Calculated properties

With r2SCAN+D3(BJ), we obtain for Sn₂ZrHfS₈ in P2/m (1 + 1 superlattice) a ΔHf of -1.2 eV per atom.
With PBEsol+DMFT, we obtain for GaNiPdPt in Pmmm a largest long-lived d-shell local moment in the paramagnetic state of 0.447 μB, a max. instantaneous d moment of 1.036 μB and a quasiparticle mass enhancement 1/Z of 2.076.
Calculations on LaCmCl6 in P-6 with PBE0-1/3 yield a magnetization M of 0.9 μ_B/atom.
With GGA-PBEsol, we obtain for ordered Hf₀.₅Ti₀.₅Cr₂ in F-43m (1 + 1 superlattice) a volume of 14 Å³/atom.
With GGA-PBEsol, we obtain for WTiSi₂O₈ in Imm2 (1 + 1 superlattice) a ΔHf of -2.6 eV per atom.
Calculations on CdZr₂C in Cmcm with SOGGA (remark: doubtful: it includes the strain energy of another functional's geometry) yield a ΔHf of -0.6 eV per atom.
With r²SCAN, we obtain for GaAlHgAgO₄ in P-6m2 (2 + 2 superlattice) an average DOS within approximately ±0.4 eV of the Fermi level of 0.285 states/eV per atom.
Calculations on CaCuBi in F-43m with PET-OMAD-S (machine-learned potential) yield an isotropic aggregate VP of 3.682 km/s, a vt (polycrystal) of 2.182 km/s and a θD^el of 250.2 K.
Calculations on Cu₃MgBa₂Sb₂P₂ in Pm (2 + 2 superlattice) with r²SCAN yield a calculated bandgap energy of 0.0 eV.
Calculations on Cu₃CoCd₂Mg₂ in P4/mmm (2 + 2 superlattice) with HSE yield a calculated bandgap energy of 0.0 eV.
With HSE, we obtain for HfCr2 in Fd-3m a Poisson's ratio (Voigt–Reuss–Hill average) of 0.357, an isotropic aggregate VP of 5.293 km/s, a vt (polycrystal) of 2.493 km/s and a θD^el of 342.9 K.
With LDA, we obtain for an ultrathin sheet of ordered In₀.₅Ga₀.₅Se (two layers, parallel, Se over Ga) a calculated minimum direct energy gap of 1.157 eV.